Compound; System; Theory; Remark; E_th (thermochemical, 0 K) [eV]
the gas-phase dissociative electron attachment e⁻ + RhCl(CO) → Rh(CO) + Cl⁻; -; PBE0-D3(BJ)//ωB97X-D3(BJ); "not checked against measurements; a ground state's spin is unsure"; -0.12
gas-phase dissociative ionization e⁻ + SbCl2(NHMe) → SbCl2 + NHMe⁺ (rearranged) + 2 e⁻; -; r2SCAN-D4//ωB97X-D3(BJ); not checked against measurements; 8.63
gas-phase dissociative electron attachment e⁻ + InMe2Et → InMe2⁻ + C2H5; -; ωB97M-V//ωB97X-D3(BJ); not checked against measurements; 1.26
the gas-phase dissociative electron attachment e⁻ + Ge(SiCl3)Cl3 → Ge(SiCl3)Cl2⁻ + Cl; -; r2SCAN-D4//ωB97X-D3(BJ); not checked against measurements; 0.21
gas-phase dissociative electron attachment e⁻ + TaF4(OtBu) → TaF4 + OtBu⁻; -; ωB97M-V//ωB97X-D3(BJ); not checked against measurements; 3.00
dipolar dissociation (DD) channel e⁻ + TaOF₃ → O⁻ + [TaF₃]⁺ + e⁻ (gas phase); -; CCSD(T)//ωB97X-D3(BJ); not checked against measurements; 14.82
dipolar dissociation (DD) channel e⁻ + MoOBr₃ → O⁻ + [MoBr₃]⁺ + e⁻ (gas phase); -; PBE0-D3(BJ)//ωB97X-D3(BJ); not checked against measurements; 13.15
gas-phase ion-pair formation e⁻ + PH2(OtBu) → PH2⁻ + OtBu⁺ (rearranged) + e⁻; -; CCSD(T)//ωB97X-D3(BJ); not checked against measurements; 8.09
gas-phase ion-pair formation e⁻ + HfH(NMe2)2 → Hf(NMe2)2⁺ + H⁻ + e⁻; -; PBE0-D3(BJ)//ωB97X-D3(BJ); not checked against measurements; 8.07
gas-phase dissociative ionization e⁻ + AlMe(O2CH) → AlMe⁺ + O2CH + 2 e⁻; -; CCSD(T)//ωB97X-D3(BJ); not checked against measurements; 12.15
gas-phase dissociative electron attachment e⁻ + PhNMe2 → C7H8N (SMILES C[N]c1ccccc1) + CH3⁻; parent molecule: N,N-dimethylaniline; B2GP-PLYP-D3(BJ)//ωB97X-D3(BJ); "not checked against measurements; spin-contaminated"; 3.11
gas-phase dissociative ionization e⁻ + WO2Me → WO2⁺ + CH3 + 2 e⁻; -; PBE0-D3(BJ)//ωB97X-D3(BJ); not checked against measurements; 12.15